Computed values

PBEsol predicts that Mg substituting for Mn in Ba3Mn2WO9 (space group P-3m1) (1 in 4) has a ΔE_sub of -2.5 eV.
HSE06 gives Zn substituting for Cu in CuHg2GaTe4 (space group I-4) (1 in 5) (remark: doubtful: it includes the strain energy of another functional's geometry) a ΔE_sub of 0.1 eV.
r2SCAN gives Rh2PdSn (space group I4/mmm, #139) an a-axis lattice constant of 4.111 angstrom, a c-axis lattice parameter of 7.324 angstrom, a theoretical density of 11.56 g/cc, an average nearest-neighbor distance ⟨dNN⟩ of 2.753 angstrom and a shortest interatomic distance of 2.753 angstrom.
r²SCAN+rVV10 gives Hf2TiNi (space group P4/mmm, #123) a near-Fermi-level density of states (DOS, window half-width ≈ 0.4 eV) of 1.042 states/eV per atom.